Relaxed structures from a DFT study of As on Ga's site at the As core of the Lomer edge dislocation in GaAs (F-43m)

They can include metastable forms and reference structures, such as a clean host or a free molecule. Learned potentials proposed many of the starting structures, and made any amorphous part.

The defect in the dipole's cell (As281Ga279, charge +2), relaxed in r2SCAN:
560
Lattice="19.9079 -20.1493 -2.0116 19.9108 20.1493 1.9971 0 0 16.0337" pbc="T T T"
Ga 32.629 -6.447 -0.066
As 30.56 -4.919 -0.068
Ga 19.954 -17.996 -0.01
As 22.046 -16.561 -0.013
As 18.075 -16.506 -0.011
Ga 24.434 -12.285 -0.014
Ga 20.446 -12.248 -0.012
Ga 16.551 -12.14 -0.011
Ga 12.634 -11.976 -0.008
As 26.512 -10.886 -0.013
As 18.536 -10.752 -0.011
As 22.457 -10.812 -0.012
As 10.617 -10.669 -0.006
As 14.641 -10.674 -0.011
Ga 8.622 -6.673 -0.002
Ga 12.601 -6.674 -0.01
Ga 16.508 -6.563 -0.011
Ga 20.376 -6.476 -0.011
Ga 24.383 -6.46 -0.008
Ga 28.412 -6.383 0.019
As 10.616 -5.364 -0.004
As 6.718 -5.225 -0.001
As 14.51 -5.223 -0.007
As 18.361 -5.034 -0.008
As 22.316 -5.021 -0.006
As 34.723 -4.984 -0.015
As 26.335 -4.943 0.019
Ga 9.387 -1.242 -0.006
Ga 11.819 -1.246 -0.002
Ga 5.549 -0.822 -0.004
Ga 15.665 -0.822 -0.006
Ga 1.547 -0.74 -0.005
Ga 19.677 -0.737 -0.008
Ga 23.704 -0.682 -0.006
Ga 37.35 -0.686 -0.027
Ga 27.718 -0.619 0.076
As 19.567 -19.393 1.998
Ga 18.295 -15.091 1.994
Ga 22.261 -15.139 1.993
As 20.331 -13.67 1.992
As 24.349 -13.738 1.991
As 16.475 -13.517 1.994
Ga 18.541 -9.36 1.993
Ga 22.461 -9.367 1.992
Ga 26.49 -9.402 1.993
Ga 10.616 -9.329 1.998
Ga 14.636 -9.33 1.993
As 8.608 -8.013 2.003
As 12.629 -8.014 1.995
As 16.586 -7.93 1.994
As 20.477 -7.898 1.994
As 24.464 -7.926 1.993
As 28.508 -7.898 1.993
As 31.769 -4.21 1.992
Ga 10.601 -4.035 1.999
Ga 6.835 -3.867 2.005
Ga 14.377 -3.865 1.995
Ga 18.146 -3.624 1.995
Ga 22.095 -3.587 1.995
Ga 34.988 -3.516 1.992
Ga 26.181 -3.408 1.994
As 8.782 -2.517 1.997
As 12.431 -2.518 2.006
As 5.121 -2.212 2.001
As 16.099 -2.21 2
As 20.021 -2.138 1.998
As 23.99 -2.097 1.996
As 37.086 -2.096 1.989
As 28.17 -2.016 1.994
As 33.052 -1.964 1.991
Ga 8.182 1.908 1.998
Ga 13.027 1.905 2.004
Ga 4.056 2.099 2
Ga 17.161 2.096 2.001
Ga 21.177 2.152 1.999
Ga 25.1 2.229 1.997
Ga 35.925 2.217 1.988
Ga 28.786 2.676 1.992
Ga 32.247 2.678 1.991
As 10.609 3.104 2.001
As 6.241 3.465 1.998
As 14.977 3.457 2.005
As 19.084 3.582 2.003
As 23.048 3.656 2
As 26.765 3.937 1.995
As 34.272 3.931 1.989
As 30.517 4.28 1.992
Ga 8.599 7.716 2.001
Ga 12.631 7.712 2
Ga 16.706 7.853 2.003
Ga 20.692 7.896 2.002
Ga 24.59 8.008 1.998
Ga 28.509 8.173 1.994
As 10.617 9.236 1.999
As 14.633 9.252 1.999
As 18.682 9.329 2.002
As 22.605 9.392 2
As 26.504 9.475 1.997
Ga 24.634 13.581 1.998
Ga 16.781 13.668 1.995
Ga 20.774 13.664 1.998
As 18.834 15.119 1.998
As 22.783 15.11 1.997
Ga 27.717 -0.619 3.912
Ga 19.955 -17.995 4.003
As 22.047 -16.561 3.998
As 18.077 -16.503 4
Ga 24.434 -12.285 3.997
Ga 20.446 -12.248 3.997
Ga 16.551 -12.14 3.998
Ga 12.635 -11.976 4
As 26.512 -10.886 3.999
As 18.535 -10.752 3.998
As 22.457 -10.812 3.996
As 10.618 -10.669 4.003
As 14.641 -10.674 3.998
Ga 8.622 -6.673 4.008
Ga 12.601 -6.674 3.999
Ga 16.508 -6.563 3.999
Ga 20.376 -6.476 3.999
Ga 24.383 -6.46 3.995
Ga 28.412 -6.383 3.967
As 10.617 -5.364 4.005
As 6.719 -5.225 4.008
As 14.51 -5.223 4.002
As 18.361 -5.034 3.999
As 22.316 -5.021 3.996
As 34.723 -4.984 3.999
As 26.335 -4.943 3.969
Ga 9.387 -1.243 4.004
Ga 11.819 -1.246 4.008
Ga 5.549 -0.822 4.007
Ga 15.665 -0.822 4.004
Ga 1.547 -0.74 4.01
Ga 19.677 -0.736 4.003
Ga 23.704 -0.681 3.998
Ga 37.35 -0.686 4.005
As 7.743 0.526 4.002
As 13.474 0.521 4.011
As 3.678 0.698 4.006
As 17.543 0.696 4.007
As 21.566 0.757 4.005
As 35.453 0.828 3.998
As 25.574 0.859 4.008
As 29.248 1.325 3.993
As 31.743 1.339 3.99
Ga 10.612 4.633 4.006
Ga 6.403 4.909 4.003
Ga 14.817 4.903 4.008
Ga 18.873 5.002 4.007
Ga 22.838 5.062 4.006
Ga 26.677 5.306 3.999
Ga 34.372 5.306 3.993
Ga 30.525 5.578 3.995
As 8.58 6.21 4.005
As 12.646 6.209 4.006
As 16.787 6.4 4.009
As 20.803 6.476 4.008
As 24.664 6.635 4.003
As 28.516 6.841 3.998
As 32.535 6.84 3.994
Ga 10.63 10.736 4.005
Ga 14.65 10.738 4.005
Ga 18.684 10.773 4.006
Ga 22.603 10.783 4.005
Ga 26.507 10.819 4.002
As 16.681 12.213 4.005
As 20.667 12.244 4.004
As 24.557 12.215 4.003
As 12.646 12.255 4.005
Ga 19.066 16.546 4.002
Ga 22.993 16.52 4.001
As 21.121 18.007 3.999
Ga 32.629 -6.447 4.051
As 30.56 -4.918 4.053
Ga 33.258 -0.581 4.054
As 19.554 -19.399 6.004
Ga 18.296 -15.089 6.004
Ga 22.262 -15.138 6.003
As 20.332 -13.669 6.001
As 24.349 -13.737 6.001
As 16.475 -13.516 6.002
Ga 18.541 -9.36 6.002
Ga 22.464 -9.365 6
Ga 26.503 -9.388 5.998
Ga 10.617 -9.329 6.007
Ga 14.636 -9.331 6.002
As 8.608 -8.013 6.012
As 12.63 -8.014 6.004
As 16.586 -7.93 6.004
As 20.477 -7.898 6.003
As 24.468 -7.923 5.999
As 28.519 -7.862 5.993
Ga 10.601 -4.034 6.008
Ga 6.83 -3.865 6.014
Ga 14.384 -3.864 6.004
Ga 18.164 -3.624 6.003
Ga 22.138 -3.591 6.001
Ga 26.232 -3.519 5.995
Ga 34.849 -3.528 6
Ga 30.509 -3.292 5.998
As 8.78 -2.518 6.006
As 12.435 -2.519 6.014
As 5.11 -2.214 6.01
As 16.111 -2.212 6.008
As 20.049 -2.142 6.004
As 24.062 -2.109 5.997
As 37 -2.113 5.999
As 28.202 -1.986 5.965
As 32.844 -2.024 6.01
Ga 8.182 1.908 6.008
Ga 13.029 1.904 6.013
Ga 4.056 2.1 6.011
Ga 17.164 2.095 6.011
Ga 21.18 2.15 6.01
Ga 25.107 2.224 6.01
Ga 35.93 2.218 6.005
Ga 28.785 2.676 5.987
Ga 32.249 2.679 5.992
As 10.61 3.103 6.011
As 6.241 3.465 6.007
As 14.98 3.457 6.015
As 19.087 3.581 6.013
As 23.053 3.652 6.014
As 26.765 3.938 6.005
As 34.275 3.931 5.995
As 30.517 4.278 5.998
Ga 8.599 7.716 6.009
Ga 12.632 7.713 6.012
Ga 16.706 7.853 6.013
Ga 20.693 7.896 6.012
Ga 24.591 8.008 6.007
Ga 28.51 8.173 6.002
As 10.617 9.237 6.011
As 14.633 9.252 6.012
As 18.683 9.329 6.012
As 22.605 9.393 6.01
As 26.505 9.475 6.006
Ga 24.634 13.582 6.008
Ga 16.781 13.668 6.013
Ga 20.774 13.665 6.01
As 18.834 15.119 6.006
As 22.783 15.11 6.006
Ga 19.951 -17.999 8.007
As 22.044 -16.562 8.005
As 18.074 -16.507 8.006
Ga 24.438 -12.28 8.004
Ga 20.448 -12.246 8.005
Ga 16.55 -12.141 8.007
Ga 12.635 -11.978 8.009
As 26.516 -10.878 8.004
As 18.535 -10.752 8.007
As 22.459 -10.809 8.005
As 10.619 -10.669 8.012
As 14.641 -10.675 8.007
Ga 8.621 -6.672 8.016
Ga 12.602 -6.673 8.007
Ga 16.51 -6.562 8.007
Ga 20.381 -6.475 8.006
Ga 24.385 -6.465 8.005
Ga 28.468 -6.368 8.002
Ga 32.583 -6.376 8.008
As 10.616 -5.364 8.013
As 6.716 -5.225 8.016
As 14.511 -5.223 8.01
As 18.365 -5.034 8.008
As 22.325 -5.022 8.006
As 26.358 -4.969 8.004
As 34.696 -4.977 8.006
As 30.525 -4.844 7.983
Ga 9.387 -1.242 8.012
Ga 11.821 -1.246 8.016
Ga 5.544 -0.823 8.014
Ga 15.674 -0.823 8.012
Ga 1.536 -0.741 8.016
Ga 19.695 -0.741 8.009
Ga 23.736 -0.697 8.004
Ga 37.325 -0.694 8.004
Ga 27.821 -0.621 7.996
Ga 33.233 -0.611 8.012
As 7.741 0.524 8.01
As 13.479 0.519 8.018
As 3.672 0.696 8.013
As 17.555 0.692 8.014
As 21.589 0.748 8.01
As 25.622 0.828 8.006
As 35.432 0.823 8.002
As 29.277 1.35 8.002
As 31.764 1.349 8.002
Ga 10.612 4.633 8.015
Ga 6.404 4.909 8.012
Ga 14.819 4.902 8.018
Ga 18.875 5.002 8.017
Ga 22.842 5.059 8.017
Ga 26.68 5.308 8.007
Ga 34.372 5.305 8
Ga 30.526 5.577 8.002
As 8.581 6.212 8.014
As 12.646 6.208 8.016
As 16.789 6.399 8.019
As 20.806 6.475 8.018
As 24.665 6.634 8.012
As 28.518 6.842 8.007
As 32.535 6.84 8.001
Ga 10.614 10.739 8.015
Ga 14.66 10.725 8.028
Ga 18.685 10.773 8.017
Ga 22.603 10.784 8.014
Ga 26.507 10.819 8.011
As 16.682 12.209 8.017
As 20.667 12.243 8.014
As 24.557 12.215 8.012
Ga 22.974 16.521 8.01
Ga 19.014 16.551 8.01
As 21.091 18.004 8.008
As 12.652 12.224 8.054
As 19.554 -19.4 10.01
Ga 18.296 -15.089 10.007
Ga 22.263 -15.137 10.008
As 20.332 -13.668 10.008
As 24.351 -13.734 10.007
As 16.475 -13.517 10.012
Ga 18.542 -9.359 10.01
Ga 22.464 -9.365 10.009
Ga 26.505 -9.387 10.01
Ga 30.522 -9.399 10.01
Ga 10.616 -9.328 10.015
Ga 14.637 -9.33 10.01
As 8.607 -8.013 10.02
As 12.629 -8.014 10.012
As 16.587 -7.93 10.011
As 20.479 -7.897 10.011
As 24.468 -7.924 10.01
As 28.516 -7.867 10.01
Ga 10.602 -4.034 10.016
Ga 6.829 -3.864 10.021
Ga 14.385 -3.863 10.012
Ga 18.167 -3.624 10.012
Ga 22.14 -3.594 10.012
Ga 26.227 -3.517 10.011
Ga 34.83 -3.518 10.008
Ga 30.518 -3.359 10.009
As 8.78 -2.518 10.014
As 12.435 -2.519 10.023
As 5.108 -2.214 10.018
As 16.114 -2.212 10.017
As 20.053 -2.144 10.014
As 24.064 -2.111 10.012
As 36.991 -2.116 10.006
As 28.223 -2.015 10.011
As 32.828 -2.022 10.008
Ga 8.181 1.907 10.015
Ga 13.032 1.903 10.02
Ga 4.053 2.099 10.017
Ga 17.171 2.093 10.018
Ga 21.193 2.143 10.015
Ga 25.131 2.206 10.014
Ga 35.924 2.212 10.005
Ga 28.791 2.683 10.009
Ga 32.256 2.684 10.008
As 10.61 3.102 10.018
As 6.239 3.464 10.015
As 14.983 3.454 10.022
As 19.096 3.575 10.019
As 23.069 3.64 10.017
As 26.77 3.938 10.011
As 34.28 3.935 10.006
As 30.524 4.282 10.009
Ga 8.598 7.718 10.018
Ga 12.628 7.714 10.019
Ga 16.708 7.85 10.025
Ga 20.692 7.896 10.02
Ga 24.592 8.009 10.015
Ga 28.512 8.173 10.011
As 10.612 9.239 10.021
As 14.634 9.247 10.029
As 18.682 9.328 10.021
As 22.606 9.392 10.018
As 26.506 9.475 10.015
Ga 24.63 13.583 10.016
Ga 16.763 13.675 10.017
Ga 20.764 13.668 10.016
As 18.819 15.12 10.014
As 22.776 15.11 10.014
Ga 19.956 -17.995 12.01
As 22.048 -16.56 12.011
As 18.077 -16.503 12.011
Ga 24.437 -12.28 12.013
Ga 20.447 -12.248 12.013
Ga 16.551 -12.14 12.015
Ga 12.635 -11.976 12.018
As 26.515 -10.878 12.014
As 18.536 -10.752 12.014
As 22.458 -10.81 12.013
As 10.618 -10.669 12.02
As 14.641 -10.675 12.015
Ga 8.621 -6.672 12.024
Ga 12.602 -6.673 12.015
Ga 16.51 -6.562 12.015
Ga 20.381 -6.475 12.015
Ga 24.385 -6.466 12.016
Ga 28.468 -6.368 12.018
Ga 32.583 -6.376 12.012
As 10.616 -5.364 12.021
As 6.716 -5.225 12.024
As 14.511 -5.223 12.018
As 18.365 -5.034 12.017
As 22.325 -5.022 12.018
As 26.359 -4.969 12.017
As 34.696 -4.977 12.011
As 30.525 -4.844 12.035
Ga 9.387 -1.242 12.02
Ga 11.821 -1.246 12.024
Ga 5.544 -0.824 12.022
Ga 15.674 -0.823 12.02
Ga 1.536 -0.741 12.022
Ga 19.695 -0.741 12.019
Ga 23.736 -0.697 12.021
Ga 37.324 -0.695 12.008
Ga 27.821 -0.621 12.026
Ga 33.232 -0.612 12.004
As 7.741 0.524 12.018
As 13.479 0.519 12.027
As 3.672 0.696 12.021
As 17.555 0.692 12.023
As 21.59 0.748 12.021
As 25.622 0.827 12.021
As 35.432 0.823 12.007
As 29.277 1.35 12.016
As 31.764 1.349 12.014
Ga 10.611 4.632 12.021
Ga 6.403 4.909 12.019
Ga 14.818 4.901 12.024
Ga 18.878 4.997 12.022
Ga 22.843 5.058 12.017
Ga 26.68 5.307 12.017
Ga 34.372 5.305 12.012
Ga 30.526 5.576 12.016
As 8.579 6.211 12.021
As 12.644 6.207 12.022
As 16.792 6.392 12.024
As 20.807 6.473 12.021
As 24.666 6.633 12.018
As 28.518 6.842 12.015
As 32.535 6.839 12.012
Ga 14.639 10.753 12.022
Ga 18.68 10.775 12.023
Ga 22.6 10.785 12.021
Ga 26.506 10.82 12.019
As 16.675 12.216 12.021
As 20.663 12.245 12.02
As 24.555 12.216 12.02
As 12.627 12.276 12.021
Ga 22.97 16.522 12.018
Ga 19.007 16.551 12.019
As 21.087 18.003 12.016
As 19.568 -19.393 14.016
Ga 18.295 -15.091 14.017
Ga 22.261 -15.139 14.016
As 20.331 -13.67 14.017
As 24.349 -13.738 14.015
As 16.475 -13.517 14.02
Ga 18.541 -9.36 14.018
Ga 22.464 -9.366 14.018
Ga 26.503 -9.388 14.021
Ga 10.616 -9.329 14.023
Ga 14.636 -9.33 14.018
As 8.607 -8.014 14.028
As 12.629 -8.014 14.02
As 16.586 -7.93 14.019
As 20.478 -7.898 14.019
As 24.467 -7.923 14.021
As 28.518 -7.862 14.027
Ga 10.601 -4.034 14.024
Ga 6.83 -3.865 14.029
Ga 14.384 -3.863 14.02
Ga 18.164 -3.624 14.021
Ga 22.138 -3.591 14.023
Ga 26.232 -3.519 14.026
Ga 34.849 -3.529 14.017
Ga 30.509 -3.292 14.021
As 8.78 -2.518 14.022
As 12.435 -2.519 14.031
As 5.11 -2.214 14.026
As 16.111 -2.212 14.025
As 20.05 -2.142 14.024
As 24.062 -2.108 14.028
As 36.999 -2.113 14.013
As 32.844 -2.024 14.006
Ga 8.182 1.908 14.023
Ga 13.028 1.904 14.028
Ga 4.056 2.099 14.024
Ga 17.164 2.095 14.025
Ga 21.181 2.149 14.022
Ga 25.107 2.224 14.018
Ga 35.93 2.218 14.004
Ga 28.785 2.676 14.032
Ga 32.25 2.679 14.024
As 10.609 3.103 14.025
As 6.241 3.465 14.022
As 14.979 3.455 14.03
As 19.088 3.578 14.028
As 23.053 3.651 14.02
As 26.766 3.938 14.019
As 34.275 3.931 14.017
As 30.517 4.278 14.02
Ga 8.598 7.718 14.024
Ga 12.628 7.714 14.025
Ga 16.708 7.849 14.022
Ga 20.693 7.895 14.024
Ga 24.591 8.008 14.022
Ga 28.51 8.173 14.019
As 10.612 9.239 14.022
As 14.634 9.246 14.015
As 18.683 9.327 14.025
As 22.605 9.392 14.024
As 26.504 9.475 14.022
Ga 24.63 13.583 14.024
Ga 16.763 13.675 14.025
Ga 20.764 13.668 14.024
As 18.819 15.12 14.023
As 22.776 15.11 14.022
As 28.202 -1.986 14.057
Ga 33.258 -0.58 15.961
As 7.743 0.526 16.026
As 13.474 0.521 16.035
As 3.678 0.698 16.029
As 17.543 0.695 16.031
As 21.566 0.756 16.027
As 35.452 0.828 16.012
As 25.575 0.859 16.019
As 29.248 1.324 16.026
As 31.743 1.339 16.027
Ga 10.611 4.633 16.029
Ga 6.404 4.909 16.028
Ga 14.817 4.902 16.032
Ga 18.872 5.002 16.03
Ga 22.838 5.061 16.027
Ga 26.677 5.306 16.025
Ga 34.371 5.306 16.019
Ga 30.525 5.578 16.023
As 8.58 6.212 16.029
As 12.645 6.208 16.029
As 16.787 6.4 16.032
As 20.803 6.476 16.03
As 24.664 6.635 16.027
As 28.516 6.841 16.023
As 32.535 6.84 16.019
Ga 10.614 10.738 16.028
Ga 14.66 10.725 16.016
Ga 18.685 10.771 16.029
Ga 22.603 10.783 16.028
Ga 26.507 10.818 16.026
As 12.652 12.224 15.988
As 16.682 12.209 16.025
As 20.667 12.243 16.027
As 24.557 12.215 16.027
Ga 22.973 16.521 16.026
Ga 19.014 16.551 16.027
As 21.091 18.004 16.024
